crystal & functional & remark & result \\
\hline
SiScON glass (31.8 at.% Si, 4.8 at.% Sc, 48.9 at.% O and 14.6 at.% N) & a learned potential & - & density 2.620 g cm⁻³; atomic number density ρ$_{0}$ 75.410 atoms/nm³; mean cation coordination number 4.171 \\
amorphous La44Ta31Al25 oxide & r²SCAN+rVV10 & a learned potential made the glass & density 6.43 g cm⁻³ \\
hafnium lutetium titanium oxide glass (Lu/(Hf+Lu+Ti) = 0.18, Ti/(Hf+Lu+Ti) = 0.08) & r²SCAN+rVV10 & a learned potential made the glass & density 9.202 g cm⁻³; E 148.108 GPa; mean cation coordination number 6.453; bond length averaged over all bonds 2.129 Å; energy of formation -3.715 eV atom⁻¹ \\
tin gallium indium zinc oxide glass (Ga/(Sn+Ga+In+Zn) = 0.27, In/(Sn+Ga+In+Zn) = 0.11, Zn/(Sn+Ga+In+Zn) = 0.1) & r²SCAN+rVV10 & a learned potential made the glass & density 6.25 g cm⁻³ \\
amorphous Fe59Mn17Ta16Mo8 & r2SCAN meta-GGA & a learned potential made the glass; some cells are partly ordered & density 9.75 g cm⁻³ \\
silicon lithium yttrium oxide glass (Li/(Si+Li+Y) = 0.21, Y/(Si+Li+Y) = 0.11) & r²SCAN+rVV10 & a learned potential made the glass & density 2.71 g cm⁻³ \\
amorphous Hf83W17 oxide & r²SCAN+rVV10 & a learned potential made the glass & density 8.39 g cm⁻³ \\
amorphous Cu58Mo42 & r2SCAN meta-GGA & a learned potential made the glass & density 9.408 g cm⁻³; average atomic coordination 12.473; bond length averaged over all bonds 2.688 Å; energy of formation 0.279 eV atom⁻¹ \\